compound & space group & case & method & result \\
\hline
Bi2 S4 Zn1 & P-3m1, no. 164 & - & PET-OMat-S+D3(BJ) (machine-learned potential) & mean atomic volume 26 A^3/atom \\
BrI & Cmcm & started as Cmc21 & DD-RSH-CAM & theoretical Eg 1.8 eV \\
Be1 Cd5 Te6 & P3m1, no. 156 & - & PBEsol+D3(BJ) & theoretical Eg 0.7 eV \\
In2PAs & Pm & - & PET-MAD-S 1.6 (machine-learned potential) & lowest zone-centre optic mode frequency (negative when imaginary) 42.92 cm-1 \\